First-principles data

According to DFT-r2SCAN, niobium cobalt silicide (NbCoSi) [No. 74] has an electronic density of states near the Fermi level (within about 0.2 eV) of 0.674 states/eV per atom.